Simulation summary

When tetragonal Fe$_3$Co$_4$Al (P4/mmm, #123) is calculated with DFT (r2SCAN), the D$_{calc}$ is 7.83 g/cm³, the energy relative to the most stable decomposition products is -3 meV per atom, the cohesive energy of the solid is 4.86 eV/atom and the total DOS at the Fermi energy is 0.18 per eV per atom. When hexagonal ScAlCO (P6$_3$mc, #186) is calculated with DFT (r2SCAN), the D$_{calc}$ is 3.58 g/cm³, the energy relative to the most stable decomposition products is -36 meV per atom and the cohesive energy of the solid is 6.45 eV/atom.